{"formula": "SnSi5", "sg": "C2/m, #12", "xc": "DFT-HSE06", "theoretical band gap [eV]": 0.58}
{"formula": "La2MnN2Cl2", "sg": "I4/mmm, #139", "xc": "DFT-PBE", "magnetization M [μB per atom]": 0.46}
{"formula": "Sn2GeSi2", "sg": "Imm2", "case": "-1.2% uniaxial strain along [100]", "xc": "DFT-PBEsol", "theoretical band gap [eV]": 0.00}
{"formula": "ordered In0.8Al0.2N", "sg": "I4/mmm, #139", "xc": "DFT (LDA)", "electron band mass [m_0]": 0.11}